We ran r2SCAN+rVV10 on Bi2Sc2Ca2S (I4/mmm, #139) and found that its hydrostatic bulk modulus is 52.2 GPa.
When TeSeO4 (Cc, #9) is calculated with r2SCAN, the hydrostatic bulk modulus is 29.1 GPa.
When Ta2VB6 (P6/mmm) is calculated with r2SCAN, the hydrostatic bulk modulus is 276 GPa.
When Ni5AsSe2 (I4/mmm) is calculated with r2SCAN+rVV10, the hydrostatic bulk modulus is 55.6 GPa.
When Sr7HfB6O18 (R-3, #148) is calculated with r2SCAN, the hydrostatic bulk modulus is 45.1 GPa.
When Sc2ZrCo4Ge4 (Immm) is calculated with r2SCAN, the hydrostatic bulk modulus is 115 GPa.
We ran r2SCAN on Ni21Ti2B6 (Fm-3m, #225) and found that its hydrostatic bulk modulus is 248 GPa.
When IrBi2O6 (Pc, #7) is calculated with r2SCAN, the hydrostatic bulk modulus is 75.1 GPa.
When Sc2ZnIn (Fm-3m) is calculated with r2SCAN, the hydrostatic bulk modulus is 76.9 GPa.
We ran r2SCAN on triclinic Mo2Ag2O7 and found that its hydrostatic bulk modulus is 51.0 GPa.
We ran r2SCAN on YAgW2O8 (P2/c) and found that its hydrostatic bulk modulus is 93.6 GPa.
When V6BaK4O18 (R3c, #161) is calculated with r2SCAN, the hydrostatic bulk modulus is 28.3 GPa.